r2SCAN+U gives V₆O₇F₅ (space group #1) a number of electrons in occupied 3d states per V atom of 3.0, an occupied V 3d band centre relative to the VBM of -2.86 eV, a number of electrons in occupied 2p states per O atom of 4.9, an occupied O 2p band centre relative to the VBM of -4.44 eV, a number of electrons in occupied 2p states per F atom of 5.6 and an occupied F 2p band centre relative to the VBM of -6.80 eV. r²SCAN predicts that NaBaAlF₆ (space group #33) has a number of electrons in occupied 5p states per Ba atom of 5.9, an occupied Ba 5p band centre relative to the VBM of -8.20 eV, a number of electrons in occupied 3p states per Al atom of 0.5, an occupied Al 3p band centre relative to the VBM of -2.62 eV, a number of electrons in occupied 2p states per F atom of 5.8 and an occupied F 2p band centre relative to the VBM of -1.30 eV. r²SCAN predicts that Pd6AuSn (space group P4/mmm) has a number of electrons in occupied 4d states per Pd atom of 9.4, a centre of gravity of the occupied Pd 4d states with respect to the Fermi energy of -2.49 eV, a number of electrons in occupied 5d states per Au atom of 9.7, a centre of gravity of the occupied Au 5d states with respect to the Fermi energy of -4.14 eV, a number of electrons in occupied 5s states per Sn atom of 1.3 and a centre of gravity of the occupied Sn 5s states with respect to the Fermi energy of -8.19 eV. r2SCAN+rVV10 gives Rb2LaUSe4 (space group P2/m) a number of electrons in occupied 4p states per Rb atom of 6.0, an occupied Rb 4p band centre relative to the VBM of -12.21 eV, a number of electrons in occupied 5d states per La atom of 1.8, a number of electrons in occupied 4f states per La atom of 0.2, an occupied La 4f band centre relative to the VBM of -2.67 eV and a number of electrons in occupied 6d states per U atom of 1.9. r²SCAN gives ordered Hf₀.₅Ti₀.₅Nb₃ (space group #65) a number of electrons in occupied 5d states per Hf atom of 3.0, a centre of gravity of the occupied Hf 5d states with respect to the Fermi energy of -1.63 eV, a number of electrons in occupied 3d states per Ti atom of 2.8, a centre of gravity of the occupied Ti 3d states with respect to the Fermi energy of -1.22 eV, a number of electrons in occupied 4d states per Nb atom of 4.3 and a centre of gravity of the occupied Nb 4d states with respect to the Fermi energy of -1.60 eV. r²SCAN predicts that Sr₃Cu₂Al₉ (space group #71) has a number of electrons in occupied 3d states per Cu atom of 9.7, a centre of gravity of the occupied Cu 3d states with respect to the Fermi energy of -3.52 eV, a number of electrons in occupied 3p states per Al atom of 2.5 and a centre of gravity of the occupied Al 3p states with respect to the Fermi energy of -2.76 eV. r²SCAN predicts that Ti2Mo (space group C2/m) has a number of electrons in occupied 3d states per Ti atom of 2.9, a centre of gravity of the occupied Ti 3d states with respect to the Fermi energy of -1.35 eV, a number of electrons in occupied 4d states per Mo atom of 5.6 and a centre of gravity of the occupied Mo 4d states with respect to the Fermi energy of -1.83 eV. r2SCAN+U predicts that AlWO₄ (space group #14) has a number of electrons in occupied 3p states per Al atom of 0.6, an occupied Al 3p band centre relative to the VBM of -5.08 eV, a number of electrons in occupied 5d states per W atom of 3.2, an occupied W 5d band centre relative to the VBM of -4.67 eV, a number of electrons in occupied 2p states per O atom of 5.0 and an occupied O 2p band centre relative to the VBM of -4.05 eV. r2SCAN+rVV10 predicts that Tl₃BiSc₂Se₆ (space group #12) has a number of electrons in occupied 3d states per Sc atom of 1.6, a number of electrons in occupied 4p states per Se atom of 4.7 and an occupied Se 4p band centre relative to the VBM of -2.91 eV. r²SCAN predicts that EuY₃S₆ (space group #11) has a number of electrons in occupied 5d states per Eu atom of 1.7, a number of electrons in occupied 4f states per Eu atom of 6.6, a centre of gravity of the occupied Eu 4f states with respect to the Fermi energy of -0.80 eV, a number of electrons in occupied 4d states per Y atom of 1.7, a number of electrons in occupied 3p states per S atom of 4.7 and a centre of gravity of the occupied S 3p states with respect to the Fermi energy of -1.83 eV. r2SCAN+rVV10 predicts that C₁₂H₁₁Cl₂N₃Zn (space group #2) has a number of electrons in occupied 3d states per Zn atom of 10, an occupied Zn 3d band centre relative to the VBM of -6.16 eV, a number of electrons in occupied 2p states per C atom of 2.7, an occupied C 2p band centre relative to the VBM of -5.55 eV, a number of electrons in occupied 2p states per N atom of 3.7 and an occupied N 2p band centre relative to the VBM of -5.63 eV. r²SCAN predicts that La2HfCo9 (space group R-3m) has a number of electrons in occupied 3d states per Co atom of 7.8 and a centre of gravity of the occupied Co 3d states with respect to the Fermi energy of -2.44 eV. r2SCAN+rVV10 gives CuAlBr₄ (space group #112) a number of electrons in occupied 3d states per Cu atom of 9.9, an occupied Cu 3d band centre relative to the VBM of -0.56 eV, a number of electrons in occupied 3p states per Al atom of 1.6, a number of electrons in occupied 4p states per Br atom of 5.4 and an occupied Br 4p band centre relative to the VBM of -3.48 eV. r²SCAN gives La₂Rh₂Al (space group #64) a number of electrons in occupied 3p states per Al atom of 2.0 and a centre of gravity of the occupied Al 3p states with respect to the Fermi energy of -2.55 eV. r²SCAN predicts that Mg₂Ir₃Ge (space group #166) has a number of electrons in occupied 5d states per Ir atom of 8.3, a centre of gravity of the occupied Ir 5d states with respect to the Fermi energy of -2.77 eV, a number of electrons in occupied 4s states per Ge atom of 1.4, a centre of gravity of the occupied Ge 4s states with respect to the Fermi energy of -9.90 eV, a number of electrons in occupied 4p states per Ge atom of 3.0 and a centre of gravity of the occupied Ge 4p states with respect to the Fermi energy of -4.79 eV. r²SCAN gives Fe₆CoRh (space group #123) a number of electrons in occupied 3d states per Fe atom of 6.7, a centre of gravity of the occupied Fe 3d states with respect to the Fermi energy of -2.61 eV, a number of electrons in occupied 3d states per Co atom of 7.8, a centre of gravity of the occupied Co 3d states with respect to the Fermi energy of -2.68 eV, a number of electrons in occupied 4d states per Rh atom of 8.4 and a centre of gravity of the occupied Rh 4d states with respect to the Fermi energy of -3.22 eV. r²SCAN predicts that Sr3PtGa3Ge2 (space group P-62m) has a number of electrons in occupied 5d states per Pt atom of 9.1, a centre of gravity of the occupied Pt 5d states with respect to the Fermi energy of -3.09 eV, a number of electrons in occupied 4s states per Ga atom of 1.3, a centre of gravity of the occupied Ga 4s states with respect to the Fermi energy of -6.06 eV, a number of electrons in occupied 4p states per Ga atom of 2.3 and a centre of gravity of the occupied Ga 4p states with respect to the Fermi energy of -2.81 eV. r2SCAN+U gives CuZnSnO₄ (space group #74) a number of electrons in occupied 5p states per Sn atom of 0.9, an occupied Sn 5p band centre relative to the VBM of -4.55 eV, a number of electrons in occupied 2p states per O atom of 5.2 and an occupied O 2p band centre relative to the VBM of -3.17 eV. r²SCAN predicts that Nb₂Pd₃ (space group #139) has a number of electrons in occupied 4d states per Nb atom of 4.1, a centre of gravity of the occupied Nb 4d states with respect to the Fermi energy of -2.33 eV, a number of electrons in occupied 4d states per Pd atom of 9.2 and a centre of gravity of the occupied Pd 4d states with respect to the Fermi energy of -3.41 eV. r²SCAN predicts that KPdSn (space group #12) has a number of electrons in occupied 5p states per Sn atom of 2.9 and a centre of gravity of the occupied Sn 5p states with respect to the Fermi energy of -2.22 eV. r2SCAN+rVV10 gives Tl2InCl3 (space group Cmcm) a number of electrons in occupied 6s states per Tl atom of 1.9, an occupied Tl 6s band centre relative to the VBM of -3.75 eV, a number of electrons in occupied 6p states per Tl atom of 0.8, a number of electrons in occupied 5s states per In atom of 1.8, an occupied In 5s band centre relative to the VBM of -2.16 eV and a number of electrons in occupied 5p states per In atom of 0.9. r²SCAN predicts that Sc₄RhPt₂ (space group #166) has a number of electrons in occupied 3d states per Sc atom of 1.8, a centre of gravity of the occupied Sc 3d states with respect to the Fermi energy of -2.47 eV, a number of electrons in occupied 4d states per Rh atom of 8.4, a centre of gravity of the occupied Rh 4d states with respect to the Fermi energy of -2.72 eV, a number of electrons in occupied 5d states per Pt atom of 8.9 and a centre of gravity of the occupied Pt 5d states with respect to the Fermi energy of -4.15 eV. r²SCAN gives Zr₂TiSnO₈ (space group #3) a number of electrons in occupied 5p states per Sn atom of 0.8, an occupied Sn 5p band centre relative to the VBM of -3.79 eV, a number of electrons in occupied 2p states per O atom of 4.9 and an occupied O 2p band centre relative to the VBM of -2.04 eV. r²SCAN predicts that Ca₂Pd(PO₄)₂ (space group #12) has a number of electrons in occupied 4d states per Pd atom of 8.6, an occupied Pd 4d band centre relative to the VBM of -1.30 eV, a number of electrons in occupied 3p states per P atom of 1.1, an occupied P 3p band centre relative to the VBM of -5.89 eV, a number of electrons in occupied 2p states per O atom of 5.1 and an occupied O 2p band centre relative to the VBM of -3.73 eV.